Simulation summary

With hybrid DFT (HSE06), we obtain for a gallium-site vacancy next to indium incorporated on the gallium sublattice (VGa–InGa) in beta-gallium sesquioxide in #12 (remark: In_Ga–v_Ga(+1) can rearrange into a lower defect; In_Ga–v_Ga can rearrange into a lower defect; the host may rearrange around In_Ga–v_Ga(+1); v_Ga(+2) can rearrange into a lower defect; the host may rearrange around v_Ga(+2); v_Ga can rearrange into a lower defect) a pair binding energy (Fermi level at the host's own trapped hole's level, positive if bound) of -1.05 eV.
With hybrid DFT (HSE06), we obtain for magnesium incorporated on the silicon sublattice next to arsenic incorporated on the silicon sublattice (MgSi–AsSi) in quartz (silicon(IV) oxide) in #154 (remark: As_Si–Mg_Si(-3) has rearranged away from the named sites; the host may rearrange around As_Si–Mg_Si(-3); As_Si–Mg_Si(-3) may not be converged) a pair binding energy (E_F at the CBM, positive if bound) of -1.46 eV.
Calculations on Al on Hf's site next to Y on Hf's site in monoclinic HfO2 in P21/c with hybrid DFT (HSE06) yield a pair binding energy (Al_Hf⁻ + Y_Hf⁻ ⇌ (Al_Hf–Y_Hf)²⁻, positive if bound) of 0.08 eV.
Calculations on a gallium-site vacancy next to carbon incorporated on the gallium sublattice (VGa–CGa) in wurtzite gallium mononitride with DFT (r2SCAN) yield a pair binding energy (C_Ga⁺ + V_Ga⁺ ⇌ (C_Ga–V_Ga)²⁺, positive if bound) of 1.11 eV, a pair binding energy (C_Ga⁺ + V_Ga⁰ ⇌ (C_Ga–V_Ga)⁺, positive if bound) of 1.27 eV, a pair binding energy (C_Ga⁺ + V_Ga⁻ ⇌ (C_Ga–V_Ga)⁰, positive if bound) of 1.86 eV, a pair binding energy (C_Ga⁺ + V_Ga²⁻ ⇌ (C_Ga–V_Ga)⁻, positive if bound) of 2.16 eV and a pair binding energy (C_Ga⁺ + V_Ga³⁻ ⇌ (C_Ga–V_Ga)²⁻, positive if bound) of 2.41 eV.
With PBE0, we obtain for nitrogen incorporated on the oxygen sublattice next to nitrogen incorporated on the oxygen sublattice (NO–NO) in monoclinic zirconium(IV) oxide in #14 a pair binding energy (N_O²⁺ + N_O²⁺ ⇌ (N_O–N_O)⁴⁺, positive if bound) of 3.32 eV, a pair binding energy (N_O⁺ + N_O²⁺ ⇌ (N_O–N_O)³⁺, positive if bound) of 3.71 eV, a pair binding energy (N_O⁺ + N_O⁺ ⇌ (N_O–N_O)²⁺, positive if bound) of 3.37 eV, a pair binding energy (N_O⁻ + N_O²⁺ ⇌ (N_O–N_O)⁺, positive if bound) of 2.34 eV and a pair binding energy (N_O⁻ + N_O⁻ ⇌ (N_O–N_O)²⁻, positive if bound) of -0.21 eV.
Calculations on an oxygen-site vacancy next to a hafnium-site vacancy (VO–VHf) in HfZrO₄ (hafnium zirconate) in #7 (ordered mixed crystal) with DFT (r2SCAN) (remark: v_Hf–v_O(-6) may not be converged; v_Hf can rearrange into a lower defect) yield a pair binding energy (V_Hf⁴⁻ + V_O²⁻ ⇌ (V_Hf–V_O)⁶⁻, positive if bound) of -0.36 eV.
Calculations on Cl on O's site next to Ge on Al's site in alpha-Al2O3 in R-3c with hybrid DFT (HSE06) yield a pair binding energy (Cl_O⁺ + Ge_Al⁺ ⇌ (Cl_O–Ge_Al)²⁺, positive if bound) of -0.59 eV, a pair binding energy (Cl_O⁺ + Ge_Al⁻ ⇌ (Cl_O–Ge_Al)⁰, positive if bound) of 1.19 eV and a pair binding energy (Cl_O⁺ + Ge_Al²⁻ ⇌ (Cl_O–Ge_Al)⁻, positive if bound) of 1.99 eV.